{"formula": "SrMgMo3O8", "sg": "P63mc", "xc": "r2SCAN+U", "magnetic moment [μ_B/atom]": 0.00}
{"formula": "ReMo5LaSe2S6", "sg": "P1", "xc": "DFT (r2SCAN)", "magnetic moment [μ_B/atom]": 0.00}
{"formula": "ThSi3O8", "sg": "C2/m", "xc": "DFT (r2SCAN)", "magnetic moment [μ_B/atom]": 0.00}
{"formula": "La3Bi2Te3", "sg": "P4/nmm", "xc": "DFT-PBEsol", "magnetic moment [μ_B/atom]": 0.00}
{"formula": "HfMnSi2Se6", "sg": "R3", "xc": "HSE06+D3", "magnetic moment [μ_B/atom]": 0.00}
{"formula": "Re2Rb4O9", "sg": "P21", "xc": "r2SCAN0", "magnetic moment [μ_B/atom]": 0.00}
{"formula": "AlYC", "sg": "Cmcm", "xc": "rev-vdW-DF2", "magnetic moment [μ_B/atom]": 0.00}
{"formula": "LiNbIrGa", "sg": "F-43m", "xc": "r2SCAN+rVV10", "magnetic moment [μ_B/atom]": 0.00}
{"formula": "Ru3FeSi6", "sg": "Pbcn", "xc": "DFT (r2SCAN)", "magnetic moment [μ_B/atom]": 0.00}
{"formula": "SmSbS3", "sg": "P21/c", "xc": "DFT (r2SCAN)", "remark": "4f moments left out", "magnetic moment [μ_B/atom]": 0.00}
{"formula": "BeSiAs2", "sg": "Pmc21", "xc": "DFT (r2SCAN)", "magnetic moment [μ_B/atom]": 0.00}
{"formula": "Bi2Sn5Ni6Hf5Sc2Ca2Te2", "sg": "I-4m2", "xc": "DFT (r2SCAN)", "magnetic moment [μ_B/atom]": 0.00}
{"formula": "Cu3KO2", "sg": "I41/acd", "xc": "r2SCAN+U", "magnetic moment [μ_B/atom]": 0.00}
{"formula": "CdTe (cadmium telluride)", "sg": "R3m", "xc": "HSE06+D3", "magnetic moment [μ_B/atom]": 0.00}
{"formula": "Mo3GeB4", "sg": "P-6m2", "xc": "DFT (r2SCAN)", "magnetic moment [μ_B/atom]": 0.00}
{"formula": "Nb2Hf5N7", "sg": "P-1", "xc": "DFT (r2SCAN)", "magnetic moment [μ_B/atom]": 0.00}
{"formula": "CrNa4SbO6", "sg": "C2", "xc": "r2SCAN+U", "magnetic moment [μ_B/atom]": 0.00}
{"formula": "MnIrSi3", "sg": "Pbcn", "xc": "DFT-PBEsol", "magnetic moment [μ_B/atom]": 0.00}
{"formula": "Zr2PTe2", "sg": "R-3m", "xc": "r2SCAN+D4", "magnetic moment [μ_B/atom]": 0.00}
{"formula": "Al11Mn13Cu4Te32", "sg": "P-4", "xc": "DFT (r2SCAN)", "remark": "the magnetic order is undecided", "magnetic moment [μ_B/atom]": 0.07}
{"formula": "WTiLiO4", "sg": "P4122", "xc": "r2SCAN+U", "magnetic moment [μ_B/atom]": 0.00}
{"formula": "LiMgAlF6", "sg": "P42nm", "xc": "DFT (r2SCAN)", "magnetic moment [μ_B/atom]": 0.00}
{"formula": "Mg2Pt3O8", "sg": "R3m", "xc": "DFT (r2SCAN)", "magnetic moment [μ_B/atom]": 0.00}
{"formula": "ZrScTe3", "sg": "Imm2", "xc": "DFT (r2SCAN)", "magnetic moment [μ_B/atom]": 0.00}
{"formula": "Ta7GdO19", "sg": "P-6c2", "xc": "DFT (r2SCAN)", "remark": "the magnetic order is undecided", "magnetic moment [μ_B/atom]": 0.26}
{"formula": "ordered BeSe0.8S0.2", "sg": "P-4m2", "xc": "r2SCAN+rVV10", "magnetic moment [μ_B/atom]": 0.00}
{"formula": "ZrCuBi", "sg": "P4/nmm", "xc": "rev-vdW-DF2", "magnetic moment [μ_B/atom]": 0.00}
{"formula": "TiTaO3N", "sg": "P21/c", "xc": "r2SCANh", "magnetic moment [μ_B/atom]": 0.00}
{"formula": "Pb2ThS4", "sg": "I-42d", "xc": "DFT (r2SCAN)", "magnetic moment [μ_B/atom]": 0.00}
{"formula": "ordered Cs2BeSn0.5Ge0.5Te4", "sg": "F222", "xc": "r2SCAN+rVV10", "magnetic moment [μ_B/atom]": 0.00}
{"formula": "IrCoRe3", "sg": "Cmcm", "xc": "DFT (r2SCAN)", "magnetic moment [μ_B/atom]": 0.00}
{"formula": "ordered Sc1.5In0.5N", "sg": "P63/mmc", "xc": "DFT (r2SCAN)", "magnetic moment [μ_B/atom]": 0.00}